LaAgRuO4 (P1, no. 1) by r2SCAN+U → density 7.10 g/cm³, energy above competing phases 39 meV/atom, states at Fermi level 0.05 per eV per atom
CsTaS4 (P-1, no. 2) by HSE06 → calculated least direct gap 1.89 eV, density 3.49 g/cm³, energy above competing phases 75 meV/atom
CdSbAs (I212121, no. 24) by HSE06+D3 → energy of formation 0.0 eV/atom
anti-Ruddlesden–Popper Ba4As2O (I4/mmm) by diffusion Monte Carlo on cohesion (with LDA's fixed nodes, against r2SCAN+rVV10) → correction by diffusion Monte Carlo to the cohesive energy -0.27 eV per atom